{"formula": "Sc4GeTeSe2", "sg": "P2/m", "xc": "r²SCAN", "density of states within about 0.4 eV of the Fermi level [states/eV per atom]": 0.424}